Simulation summary

A (101)-oriented surface of tetragonal WGe$_{2}$ (I4/mmm) (film 9.3 angstroms in thickness) was studied in optB86b-vdW, where its density of states within about 0.2 eV of the Fermi level equals 0.414 states/eV per atom.

The (110) surface of Hf2ZrTi2N5 (I4/mmm) (4.4 Å film) was studied in GGA-PBEsol, where its density of states within about 0.2 eV of the Fermi level equals 0.511 states/eV per atom.

A (110)-oriented surface of tetragonal CuAgCo$_{2}$ (P4mm) (film 7.6 angstroms in thickness) was studied in GGA-PBE, where its density of states within about 0.2 eV of the Fermi level equals 0.709 states/eV per atom, its spin polarisation near the Fermi level equals -52.49 % and its largest spin moment on one atom equals 1.832 μB.

Within DFT-LDA, a (001)-oriented surface of cubic MoSi (P2$_{1}$3) (film 9.7 angstroms in thickness) is found to have a density of states within about 0.2 eV of the Fermi level of 0.705 states/eV per atom.